SevenNet-0 (machine-learned potential) run on Ni₅Al in Pmmn finished: bulk modulus B_0 = 204 GPa
LDA run on CmPd₃, slab model of the (111) surface, thickness ca. 7 Å, Cm → Zr substitution at the outermost Cm positions finished: net magnetization = 0.6 μB per atom